DFT results

A sheet of CdMnBr3Cl was studied in GGA-PBEsol, where its electron affinity χ equals 4.4 eV.
A sheet of W3TeSe5 was studied in GGA-PBEsol (remark: doubtful), where its electron affinity χ equals 3.4 eV.